Calculated properties

r2SCAN+rVV10 gives the AgMg(110)/Sn-terminated Ti$_2$SnC(0001) (211 MAX type) interface a work of separation of 1.90 J/m², a work of adhesion (at most twice the metal's surface energy) of 1.90 J/m², a contact angle of 42 degrees and a spacing of 2.47 Å.

r2SCAN+rVV10 gives the monoclinic Ga$_2$Se$_3$(010)/cubic SiC$_2$N$_4$(110) interface a work of separation of 0.40 J/m², a shortest distance across of 1.90 Å and an interface dipole of -1.39 eV.

r2SCAN+rVV10 gives the tetragonal BaZrN$_2$(001)/cubic BaZrO$_3$(100) interface a work of separation of 2.95 J/m², a shortest distance across of 2.19 Å and an interface dipole of -2.00 eV.

r2SCAN+rVV10 gives the trigonal Ti$_6$O(10$\bar{1}$0)/hexagonal ZnO(10$\bar{1}$0) interface (remark: this method failed a lab check: work of separation) a work of separation of 3.24 J/m².

r2SCAN+rVV10 gives the hexagonal Mg(10$\bar{1}$0)/TiO$_2$(101) (I4$_1$/amd) interface (remark: this method failed a lab check: work of separation) a work of separation of 1.42 J/m².

r2SCAN+rVV10 gives the cubic La$_2$Zr$_2$O$_7$(110)/cubic HfPdSn(110) interface a work of separation of 1.22 J/m², a shortest distance across of 1.95 Å and an interface dipole of -1.59 eV.

r2SCAN+rVV10 predicts that the tetragonal Nb$_3$B$_2$(111)/tetragonal Nb$_3$Si$_2$(100) interface has a work of separation of 4.38 J/m², a shortest distance across of 2.08 Å and a contact potential of 1.44 eV.

r2SCAN+rVV10 gives the monoclinic Lu$_2$WO$_6$(001)/rhombohedral LaAlO$_3$(11$\bar{2}$0) interface a work of separation of 2.17 J/m², a shortest distance across of 1.92 Å and an interface dipole of -0.53 eV.